Computed values

Formula & Symmetry & Case & Method & Remark & Work function [eV] & measured \\
\hline
TiNbMoAl(110) & P4mm & film thickness 9.2 Å & r2SCAN meta-GGA & - & 4.69 & - \\
Fe(101̄0) & P6/mmm & film thickness 7.8 Å & r2SCAN meta-GGA & doubtful & 4.10 & Fe (α, Im-3m): work function = 4.48 eV (Richardson work function, not temperature-corrected, thermionic emission) \\
TiNiSi₂ & - & (100) film, ~11 Å thick, indexed on the ordered crystal's axes, outermost Ti replaced by Hf & r2SCAN meta-GGA & - & 4.28 & - \\
Rh₃Cu(101̄0) & R3̄m & film thickness 7.7 Å & DFT (PBEsol) & - & 4.93 & - \\
MnPdP(100) & P4/nmm & film thickness 3.6 Å & HSE06 hybrid DFT & doubtful & 4.09 & - \\
IrSn4 & Ccce & (010) surface, 23.0 Å film & optB86b-vdW & - & 4.49 & - \\
ScMnSi(001) & P4/nmm & film thickness 13.3 Å & mBEEF & - & 3.21 & - \\
MgRhCoSi(110) & F4̄3m & film thickness 8.2 Å & vdW-DF3-opt2 & - & 4.56 & - \\